Computed values

We ran optB88-vdW//rev-vdW-DF2 on (CH3)2NNH2 adsorbed on Ru(0001) precovered with 0.6 cymene per nm² (1.59 nm² cell, cymene: p-cymene) (remark: the same calculation in rev-vdW-DF2 missed its lab check on clean surfaces) and found that its surface binding energy of the adsorbate, E_b (negative if bound) is -1.56 eV.
When (CH3)3CNH2 adsorbed on Ir(111) precovered with 7.8 NH per nm² (1.03 nm² cell) is calculated with RPBE//rev-vdW-DF2 (remark: the same calculation in rev-vdW-DF2 missed its lab check on clean surfaces; the layer has a lower arrangement that the search missed), the surface binding energy of the adsorbate, E_b (negative if bound) is 0.06 eV.
We ran rev-vdW-DF2 on RhCl3 adsorbed on Rh(111) with an O precoverage of 9.9 nm⁻² (1.01 nm² surface supercell) (remark: this method missed its lab check on clean surfaces; the layer rearranges into a higher form than its reference, and a lower one may exist; the search may have missed a lower arrangement of the layer) and found that its surface binding energy of the adsorbate, E_b (negative if bound) is -2.47 eV.